Computed values

Ru(Me-amd)2(CO)2 adsorbed on Ru(0001) precovered with 1.3 Me-amd per nm², 1.59 nm² cell, Me-amd: N,N'-dimethylacetamidinate / rev-vdW-DF2 (remark: the search may have missed a lower arrangement of the layer) / longest ruthenium-carbon bond length in the adsorbate 2.16 angstrom / longest carbon-oxygen bond length in the adsorbate 1.21 angstrom